At the HSE06 level, Mg4RhAg3 (space group P4/mmm) shows a computed band-gap energy of 0.00 eV.
At the HSE06 level, the (001) surface of CaAuZn2 (space group Cmcm) (10.2 Å film) shows a workfunction of 3.77 eV.
According to r2SCAN, tetragonal AgAu2Nb (space group P4/mmm, no. 123) has a formation energy from the elements of -0.12 eV atom⁻¹.
At the r2SCAN+rVV10 level, the (110) face of monoclinic strontium mononitride (SrN) (space group C2/m, no. 12) (9.0 Å film) shows a γ_surf of 0.96 J m⁻².